First-principles data

r²SCAN run on YPtZn (P6̄2m, No. 189) finished: width of hyperbolic range = 0.00 eV, mean interband ε2 from 800 to 2500 nm = 44
r²SCAN run on Sc₂CuZn₂ (C2/m, No. 12) finished: width of hyperbolic range = 0.00 eV, mean interband ε2 from 800 to 2500 nm = 44